DFT results

According to r2SCAN, the (0001) surface of hcp Cd (P63/mmc) (7.9 Å film) (remark: doubtful) has a density of states within about 0.2 eV of the Fermi energy of 0.338 states/eV per atom.
According to PBE, tetragonal ordered Sn0.5Si0.5C (I-42d, No. 122) has a lowest optical phonon frequency at Γ (imaginary shown as negative) of 165.5 cm-1.
At the HSE06@PBE level, the (10-10) surface of wurtzite ZnO (P63mc) (11.2 Å film) shows an electron affinity (EA) of 4.77 eV. Experiment gives it an electron affinity of 4.6 eV (single crystal, (10-10) face, sputtered and annealed, extrapolated to time zero after annealing, ARUPS).
At the PBE level, the (100) face of tetragonal Ta4WC5 (I4/m, No. 87) (14.1 Å film) shows a density of states within about 0.2 eV of the Fermi energy of 0.347 states/eV per atom.